Computed values

r2SCAN+rVV10 gives MgAlAsTe in P3m1 an energy of formation of -0.63 eV/atom.

r2SCAN+rVV10 predicts that Y2PtP2S in Pm has an energy of formation of -1.50 eV/atom.

r²SCAN predicts that germanium nitride in Cm has an energy of formation of 0.30 eV/atom. Experiment gives Ge3N4 (phase not stated) a formation enthalpy of -65.3 kJ/mol (298 K).

rev-vdW-DF2 gives PdSiS3 in C2/m an energy of formation of -0.56 eV/atom.

r²SCAN predicts that ScMn2Al in I4/mmm has an energy of formation of -0.22 eV/atom.

r2SCAN+rVV10 predicts that HfO2 in Pbcn has an energy of formation of -3.83 eV/atom. Experiment gives HfO2 (phase not stated) a formation enthalpy of -1113.5 kJ/mol (298 K).

r²SCAN gives Sr2SnWO6 in P-3 an energy of formation of -2.59 eV/atom.

r2SCAN+rVV10 gives CTeO5 in P-1 an energy of formation of -1.13 eV/atom.

r2SCAN+rVV10 gives ZnSnSiO5 in Pcca an energy of formation of -2.19 eV/atom.

r²SCAN gives SrZr2N2S2 in Immm an energy of formation of -2.04 eV/atom.

B3LYP predicts that Ca3TbAlTi3O12 in R3 has an energy of formation of -3.42 eV/atom.

r²SCAN gives Re4Tc5Ge in Amm2 an energy of formation of -0.03 eV/atom.

r²SCAN gives Zr2Ir6B in Fm-3m an energy of formation of -0.89 eV/atom.

r2SCAN+U+rVV10 predicts that CrSnF7 in P21/c has an energy of formation of -2.80 eV/atom.

r²SCAN predicts that Ge2WO5 in P1 has an energy of formation of -1.77 eV/atom.

r²SCAN predicts that Ti4Fe3Zn5 in P-6m2 has an energy of formation of -0.24 eV/atom.